At the HISS level, RhHfAs (Pnma) shows a N(E) within ~0.4 eV of EF of 0.118 states/eV per atom.

At the DFT (PBEsol) level, Vac_Zn⁰ in Ga₅ZnSc (P4/mmm) (28-atom cell) shows a N(E) within ~0.4 eV of EF of 0.360 states/eV per atom.

At the r2SCAN meta-GGA level, As_O in VMg₂O₄ (Fd-3m) (1 in 16) shows a N(E) within ~0.4 eV of EF of 0.228 states/eV per atom, a spin polarization P close to the Fermi level of 97.12 %, a net spin magnetisation per cell of 3 μB and a largest atomic spin magnetic moment of 1.214 μB.

At the MS2 level, tetragonal RuTa shows a N(E) within ~0.4 eV of EF of 0.965 states/eV per atom.

At the DFT-LDA level, Pd_Al in B2 iron monoaluminide (1 in 16) shows a N(E) within ~0.4 eV of EF of 1.254 states/eV per atom, a spin polarization P close to the Fermi level of -41.47 %, a net spin magnetisation per cell of 9.358 μB and a largest atomic spin magnetic moment of 0.704 μB.

At the HSE06 hybrid DFT level, Al₂Ti₈C₃N₃ (P-3m1) shows a N(E) within ~0.4 eV of EF of 0.246 states/eV per atom, a Voigt–Reuss–Hill shear modulus of 157.5 GPa, a Hill Young's modulus EH of 375.2 GPa, an elastic modulus C11 of 424.8 GPa, an elastic modulus C12 of 85.33 GPa and an elastic modulus C13 of 110.1 GPa.

According to DFT (PBEsol), Ta3Nb2VC6 (C2/m) has a N(E) within ~0.4 eV of EF of 0.401 states/eV per atom, a Voigt–Reuss–Hill shear modulus of 220.0 GPa, a Hill Young's modulus EH of 539.4 GPa, a Poisson's ratio from the Hill-averaged bulk and shear moduli of 0.226, a vL (polycrystal) of 7.495 km s⁻¹ and a shear sound speed (polycrystalline) of 4.460 km s⁻¹.

According to r2SCAN meta-GGA, Mn_Cr (site 2 of 2) in TaTiCrC₃ (Cm) (1 in 4) has a N(E) within ~0.4 eV of EF of 0.225 states/eV per atom, a spin polarization P close to the Fermi level of -4.05 %, a net spin magnetisation per cell of 0.337 μB and a largest atomic spin magnetic moment of 2.533 μB.

At the DFT (PBEsol) level, Ir₂LaGe₂ (P4/nmm) shows a N(E) within ~0.4 eV of EF of 0.529 states/eV per atom.

According to rev-vdW-DF2, Vac_Ta⁰ (site 1 of 5) in Ta₅C₂N₃ (Cm) (30-atom cell) has a N(E) within ~0.4 eV of EF of 0.423 states/eV per atom.

At the HSE03 level, CrHfAs (P-62m) shows a N(E) within ~0.4 eV of EF of 0.498 states/eV per atom.

At the HSE06 hybrid DFT level, Pb_Al (14-fold site) in Al₈Mn₄Lu (C2/m) (1 in 16) shows a N(E) within ~0.4 eV of EF of 0.283 states/eV per atom.

At the GAM level, Bi_Sc (next to 1 C, 1 N and 4 O) in Sc₄CNO₂ (I4/mmm) (1 in 16) shows a N(E) within ~0.4 eV of EF of 0.264 states/eV per atom.

According to SOGGA, Sr substituting for Mo in A15 Mo3Si (Pm-3n) (1 in 24) has a N(E) within ~0.4 eV of EF of 0.500 states/eV per atom.

According to r²SCAN+D3(BJ)-ATM, Vac_Pd⁰ (9-fold site) in PdScY (P31m) (27-atom cell) has a N(E) within ~0.4 eV of EF of 1.082 states/eV per atom.

At the r2SCAN meta-GGA level, Cr_V in Zn₇V (Fm-3m) (1 in 4) (remark: doubtful) shows a N(E) within ~0.4 eV of EF of 0.334 states/eV per atom, a spin polarization P close to the Fermi level of -17.88 %, a net spin magnetisation per cell of 2.96 μB and a largest atomic spin magnetic moment of 3.197 μB.

At the HISS level, Ga_Pt (site 2 of 3) in NiPt₄Sr₂Ge₃ (P-4m2) (6.25% Ga) shows a N(E) within ~0.4 eV of EF of 0.409 states/eV per atom.

At the DFT (PBEsol) level, Si_Ge (site 1 of 3) in AlZn₃La₂Ge₄ (C222) (1 in 12) shows a N(E) within ~0.4 eV of EF of 0.433 states/eV per atom.

At the rVV10 level, Sn_Nb⁰ in Sn₂NbS₆ (R-3) (36-atom cell) shows a N(E) within ~0.4 eV of EF of 0.283 states/eV per atom.

According to DFT (PBEsol), Ti₄HfC₂N₃ (C2/m) has a N(E) within ~0.4 eV of EF of 0.323 states/eV per atom.

At the DFT (PBEsol) level, a neutral Ni interstitial in Pt2Ni2Cu2Al9 (P3m1) (45-atom cell) shows a N(E) within ~0.4 eV of EF of 0.243 states/eV per atom.

At the r2SCAN meta-GGA level, P substituting for S (site 2 of 2) in Y8C3NS4 (R-3m) (1 in 8) shows a N(E) within ~0.4 eV of EF of 0.099 states/eV per atom.

According to DFT (PBEsol), WTi (Pmmn) has a N(E) within ~0.4 eV of EF of 1.214 states/eV per atom.

At the WC level, Al substituting for Si (site 5 of 5) in W3Si5C8 (Cm) (1 in 10) shows a N(E) within ~0.4 eV of EF of 0.208 states/eV per atom.